When MgZr$_3$Ir$_2$NiGa$_2$ (Amm2, #38) is calculated with PBEsol+DMFT, the largest lasting moment of a d shell in the paramagnet is 0.035 μB, the largest instantaneous moment of a d shell is 0.964 μB and the mass enhancement of the quasiparticles is 1.028.

We ran HSE06 on half-Heusler ZrNiBi and found that its density of states within about 0.4 eV of the Fermi level is 0.512 states/eV per atom.